Simulation summary

When ScMnCoGe<sub>2</sub> (I-4m2, tetragonal) is calculated with r2SCAN, the unscreened plasma energy of free electrons is 3.56 eV, the least unscreened plasma energy over polarisations is 3.09 eV, the lowest plasmon is 16.82 eV, the sunlight absorbed by an opaque piece is 47 %, the daylight through a 10 nm film is 28 % and the width of hyperbolic range is 0.00 eV. We ran r2SCAN on Cu<sub>7</sub>Au<sub>3</sub>Al<sub>4</sub> (C2/m, monoclinic) and found that its unscreened plasma energy of free electrons is 6.97 eV, its least unscreened plasma energy over polarisations is 6.44 eV, its lowest plasmon is 14.69 eV, its plasmonic quality −ε1/ε2 at 633 nm is 0.64, its sunlight absorbed by an opaque piece is 28 % and its daylight through a 10 nm film is 36 %.